{"compound": "Si(100)-(2×1)-H phase with all dimers doubly occupied as H–Si–Si–H", "system": "band of the Si-H stretch of SiH bonded to three Si (one mode per cell) at the reacting site before the step Si-H* + HfCl4 → Si-Cl* + HfHCl3, 1.2 nm² cell", "method": "rev-vdW-DF2", "remark": "not checked against measurements", "infrared band strength per cell for out-of-plane polarisation [km/mol]": 17}
{"compound": "hydroxylated wurtzite ZnO(10-10), with 3.0 terminal OH, 3.0 bridging OH and 3.0 H2O per nm²", "system": "band of the scissor of OH2 bonded to Zn (4 modes per cell), 1.3 nm² cell", "method": "PBEsol", "remark": "not checked against measurements", "infrared band strength per cell for out-of-plane polarisation [km/mol]": 3.1}